First-principles data

crystal, space group, method, calculated least direct gap [eV]
AgAuIn₂Se₄, Pc, HSE06 hybrid DFT, 1.66
LiScW2O8, P2, r2SCAN meta-GGA, 3.78